C2H5SH adsorbed on bare Mo(110), coverage 0.89 per nm², intact
functional: r2SCAN+rVV10
remark: at best metastable, as a reacted form is lower in r2SCAN+rVV10
shortest bond from adsorbate S to surface Mo: 2.43 Å
largest change in S-H bond length on adsorption: 0.020 Å
largest change in S-C bond length on adsorption: 0.019 Å